DFT (PBEsol) run on orthorhombic MgSSeZn (Pmm2) finished: atomic volume = 22.5 Å³ per atom
hybrid DFT (HSE06) run on orthorhombic MoNiPtTa (Pmmm) finished: atomic volume = 14.5 Å³ per atom